First-principles data

| Formula | Symmetry | Theory | Remark | Energy of mixing from Nb3Co4Ge4 and Zr3Co4Ge4 in the Immm structure [meV/atom] |
|---|---|---|---|---|
| Zr2NbCo4Ge4 (zirconium niobium cobalt germanide) | Imm2 | SG4 | doubtful: it includes the strain energy of another functional's geometry | -10.91 |